Computed values

PBEsol gives the point defect V(Co)^{0} in Na5Co2S4Br [I4mm] (36-atom cell) (remark: doubtful: the moment doesn't fit the electron count, so bands are partly filled on this k-mesh) a net spin moment of the cell of 3.704 μB and a largest spin moment on one atom of 2.010 μB.
PBEsol gives the (010) surface of Sc3Ga2N5 [Immm] (4.4 Å film) an electron affinity of 2.96 eV.
GAM gives the point defect Ta(Se) (site 2 of 2) in gamma-InSe (1 in 14) a net spin moment of the cell of 1 μB and a largest spin moment on one atom of 0.498 μB.
HISS predicts that a sheet of Nb2CSTe [P3m1] (3 layers) has a calculated band gap of 0.00 eV.